An Au atom occupying an In lattice site (Au_In) in cubic InP (F-43m) (charge state 0, 2 unpaired spins) was studied in DFT (PBEsol) (remark: from a small supercell, whose images affect the defect strongly; sensitive to a small gap between the defect's levels), where its longitudinal force constant ΦL(Au–P) for the 4 P atoms nearest to Au equals 4.0 eV/Å².